Computed values

When a ZrO2 (110) (Fm-3m) (distorted by relaxation)/MoO2 (100) (P42/mnm) junction is calculated with r2SCAN+rVV10 (remark: an idealized interface; this method failed its lab check), the inverse interface capacitance with frozen ions is 3.6 m²/F and the added equivalent oxide thickness with frozen ions is 1.2 Å.

When I4/mmm TiAl3(112) on R-3 BaSnF6(10-10) is calculated with r2SCAN+rVV10 (remark: this method failed a lab check: work of separation), the work of separation is 1.31 J/m².

When Pd(111) on Ga2O3(0001) (corundum structure) is calculated with r2SCAN+rVV10 with HSE06 band edges, the electron barrier is 2.38 eV. Measurements on Pd on Ga2O3 (β) find a Schottky barrier for electrons of 1.28 eV (single crystal, (010) face, 300 K, C-V).

We ran r2SCAN+rVV10 on P42/mnm RuO2(101) on P-3m1 Ta2C(01-11) and found that its work of separation is 3.81 J/m², its shortest distance across is 1.89 Å and its contact potential is 0.67 eV.

When the AlxGa1−xP (x = 0.625)–GaP heterointerface on Al0.25Ga0.75P(001) is calculated with HSE06 + spin-orbit coupling, the electron barrier from the first layer into the second is 0.356 eV, the hole barrier from the first layer into the second is -0.374 eV, the calculated first layer's gap is 2.218 eV and the calculated second layer's gap is 2.200 eV.

We ran r2SCAN with HSE06 band edges on NiSb on c-BN(001) (remark: this method failed its lab check) and found that its electron barrier is 3.47 eV and its hole barrier is 2.31 eV.

When amorphous Al2Mg2O5 on a Si3Ge substrate is calculated with dielectric-dependent PBE0 (remark: a learned potential made the glass; this method failed its lab check), the calculated insulator gap is 6.592 eV.

We ran r2SCAN on VPt on top of Ge (100) and found that its interface energy is 0.75 J/m².

When a PtCoO2 (0001) (R-3m)/Ba2Bi2O5 (100) (P21/c) junction is calculated with r2SCAN+rVV10 (remark: this method failed a lab check: work of separation), the work of separation is 2.17 J/m².

We ran r2SCAN on ErSi on Si(001), with segregated Pt and found that its interface energy is 0.54 J/m².

When F-43m CdS(110) on I-42d CuAlTe2(110) is calculated with r2SCAN+rVV10 with dielectric-dependent hybrid r2SCAN band edges (remark: this method missed its lab check), the conduction offset (film less substrate) is -1.37 eV.

When a MoP (10-10) (P-6m2)/MgSe2 (100) (Pa-3) junction is calculated with r2SCAN+rVV10, the shortest distance across is 2.40 Å and the interface dipole is 0.79 eV.

We ran r2SCAN+rVV10 with HSE06 band edges on P-6m2 WN(0001) on Cmcm InPO4(001) (remark: this method failed a lab check: a barrier's change between two metals on one substrate) and found that its electron barrier is 1.49 eV and its hole barrier is 3.04 eV.

We ran r2SCAN+rVV10 with HSE06 band edges on Cmcm CaAg(001) on Pm-3m KZnF3(110) (remark: this method failed a lab check: a barrier's change between two metals on one substrate) and found that its electron barrier is 1.40 eV and its hole barrier is 4.98 eV.

When a CuAl2 (211) (I4/mcm)/CuPN2 (110) (I-42d) junction is calculated with r2SCAN+rVV10, the shortest distance across is 1.84 Å and the interface dipole is -1.03 eV.

We ran r2SCAN+rVV10 on a Se (10-10) (P3121)/WS2 (0001) (P63/mmc) junction and found that its work of separation is 0.27 J/m², its shortest distance across is 3.22 Å and its interface dipole is -0.09 eV.